First-principles data

| Formula | Symmetry | Case | Theory | Remark | Result |
|---|---|---|---|---|---|
| scandium gallium oxide (ScGaO3) | P63cm | temperature: 600 K | r2SCAN | - | frequency at which the normalised accumulated lattice thermal conductivity reaches 50% 78 cm^-1; frequency at which the normalised accumulated lattice thermal conductivity reaches 90% 202 cm^-1 |
| cadmium antimonide (CdSb2) | I4122 | - | r2SCAN+rVV10 | - | Cd phonon band center 83 cm^-1; Sb phonon band center 113 cm^-1 |
| Mg3CdS4 | P-43m | electrons | r2SCAN + SOC | - | absolute Seebeck coefficient S(T = 900 K) at doping level N = 1e+18 cm⁻³ -465 uV/K; absolute Seebeck coefficient S(T = 900 K) at doping level N = 1e+19 cm⁻³ -271 uV/K; absolute Seebeck coefficient S(T = 900 K) at doping level N = 1e+20 cm⁻³ -107 uV/K |
| Cs1 Er1 O7 P2 | P21/c | - | r2SCAN | without LO-TO splitting | highest phonon wavenumber at q = 0 (without LO–TO splitting) 1217 cm^-1 |